DFT results

crystal, space group, functional, remark, result
Sc3Ir4Zn, P4/mmm, r2SCAN, -, Wulff shape elongation 1; Wulff shape flatness 1; percentage of total facet area from the dominant form in the equilibrium morphology 28 %; mean specific surface energy of the Wulff polyhedron 2.17 J/m²; energy of formation for a particle 5 nanometres in size -0.646 eV/atom; sphericity of the Wulff shape 0.95
anti-ThCr2Si2-type La₂BiO₂ (103), -, r2SCAN, -, surface energy per unit area 0.7 J/m²
monoclinic As4 S3 Se2 (010), #15, band alignment in G0W0 (on r2SCAN's bands), the crystal distorts in a learned potential, ionisation potential of the most stable crystal face from one-shot GW 5.86 eV; E_vac − E_CBM (G_0W_0) 4.21 eV
orthorhombic Cd4 Hg1 S5, #36, r2SCAN, -, cell volume per atom 26 Å3/atom